## TaNbSi2C4 (P3m1, trigonal), ordered P3m1 structure with 10% unlike-atom pairs
PBEsol results
volume: 12 Å^3/atom

## W3MoS2Se6 (P3m1)
GFN1-xTB (tight binding) results
remark: doubtful: it relaxed to a cell whose proportions differ from the given one's by over 8%
volume: 18 Å^3/atom

## Cu2MgHfS4 (P-3m1, trigonal)
MACE-MPA-0 (machine-learned potential) results
volume: 21 Å^3/atom

## Li6BiSbO8 (P2, monoclinic)
MACE-MPA-0 (machine-learned potential) results
volume: 10 Å^3/atom

## WMoN2 (P-6m2, hexagonal), +2.4% equibiaxial strain in (0001)
PBEsol results
volume: 10 Å^3/atom

## B3AlAs2Bi2 (Cm)
PBE results
volume: 20 Å^3/atom

## AlInAsSb (Pmm2, orthorhombic)
PBE results
volume: 30 Å^3/atom

## ZnSnPAs (I212121, orthorhombic), +0.75% [001] uniaxial strain
PBEsol results
volume: 24 Å^3/atom

## SnZn2CdO4 (Pm, monoclinic)
PBEsol results
volume: 14 Å^3/atom

## InWO3 (Pm-3m, cubic), relaxed from Pm-3m
PBEsol results
volume: 12 Å^3/atom

## Mn2PBr (R3m, rhombohedral)
rev-vdW-DF2 results
volume: 19 Å^3/atom

## NaScHf2O6 (I-42m, tetragonal), at a pressure of 4 GPa
PBE results
volume: 12 Å^3/atom